Simulation summary

1. Zn3CdSSe2Te in Ima2: vdW-DF3-opt1 (remark: doubtful: it includes the strain energy of another functional's geometry) mixing energy relative to Cd4SSe2Te and Zn4SSe2Te in the Amm2 structure 12.39 meV atom⁻¹